Calculations on H⁺ release from [Ti(H2O)6]³⁺ to form [Ti(OH)(H2O)5]²⁺ in aqueous solution with ωB97M-V/C-PCM//B3LYP-D4 with no outer waters and a literature proton hydration energy (remark: the same calculation in ωB97M-V/SMD missed its lab check) yield an ionisation constant pKa at 25 °C of -13.9.

Calculations on WOI on Si-terminated tetragonal WSi2(112) with RPBE//rev-vdW-DF2 (remark: the same calculation in rev-vdW-DF2 missed its lab check on binding energies) yield an adsorption Gibbs free energy ΔG_ads(T, p) at T = 200 °C and p = 10 Pa, harmonic approximation of -3.53 eV, an adsorption Gibbs free energy ΔG_ads(T, p) at T = 300 °C and p = 10 Pa, harmonic approximation of -3.22 eV and an adsorption Gibbs free energy ΔG_ads(T, p) at T = 400 °C and p = 10 Pa, harmonic approximation of -2.92 eV.

Calculations on a defect pair of palladium at a substitutional site and hydrogen at an interstitial site in Si (C1-symmetric defect with net charge 0) with DFT (r2SCAN) yield a length of the H–Pd bond at the defect center in a supercell of 64 lattice sites with single-k-point sampling of 1.670 Å and a total spin moment m_spin of 1 Bohr magnetons.

With DFT (PBEsol), we obtain for the Σ77 (645)[11-2] symmetric tilt grain boundary in bcc Mo (remark: the same calculation in r2SCAN missed its lab check) a grain-boundary energy, γ_GB of 2.022 J/m2.